Simulation summary

PtPdTe4 (110) surface (space group C2/m), 7.9 Å film by r2SCAN+D3(BJ) -> density of electronic states g(E) within roughly 0.2 eV on either side of the Fermi level 0.367 states/eV per atom
AgAuS2 (space group P-1), Zn substituting for Ag, 1 in 9 by DFT-r2SCAN -> a-axis lattice constant 3.542 Å, b lattice parameter 4.238 Å, c-axis length 6.458 Å, mean distance between the dopant and its 2 nearest neighbours 2.253 Å, per-atom volume change ΔV/V_0 -1.629 %
Cd2Hg2STe3 (space group P3m1), neutral missing Hg atom (next to 3 S and 1 Te), 32-atom cell, from the pure elements by DFT-HSE06 (remark: doubtful: it includes the strain energy of another functional's geometry) -> energy of formation 2.15 eV
CaHgI2 (11-20) surface (space group R-3m), 11.0 Å film by DFT-PBEsol -> surface energy 0.21 J/m²
LaAuInGa2 (100) surface (space group Imm2), 6.5 Å film by DFT-r2SCAN -> mean nearest-neighbour (NN) spacing 2.782 Å, z_max − z_min of the slab's atomic positions 4.931 Å, shortest interatomic distance d_min 2.514 Å
Ga5Al3N6As2 (space group P3m1), S-for-As substitution (next to 4 Ga), 1 in 6 by DFT-PBEsol -> ΔE_sub -2.35 eV
VSn2Se6 (space group P-31m), sheet, 2 layers by PBEsol+DMFT -> computed energy band gap 0.00 eV
Fe4TiSi3 (space group P4/mmm), Sn-for-Si substitution (site 1 of 3), 1 in 12 by DFT-PBEsol -> density of electronic states g(E) within roughly 0.4 eV on either side of the Fermi level 0.431 states/eV per atom
SrZnBiF (space group P4/nmm), Sn-for-Bi substitution, 1 in 8 by DFT-PBEsol -> computed HOMO-LUMO gap 0.000 eV
orthorhombic NiGe (space group Pnma), (110) surface, 4.3 Å film by MACE-MPA-0 (machine-learned potential) -> surface energy 1.26 J/m²
Ta4GaTe2Se2S4 (space group Imm2) by DFT-r2SCAN -> ΔE_f -0.93 eV per atom
Be2Cd2Zn3S7 (space group Cm), neutral missing Be atom (site 1 of 2), 42-atom cell by RS-DDH (remark: doubtful: the moment doesn't fit the electron count, so bands are partly filled on this k-mesh) -> computed maximum bandgap in the neighbourhood of the Fermi energy 2.631 eV, computed HOMO-LUMO gap 0.000 eV, total spin magnetic moment of the cell 0.999 μB, max. atomic spin moment m_s 0.309 μB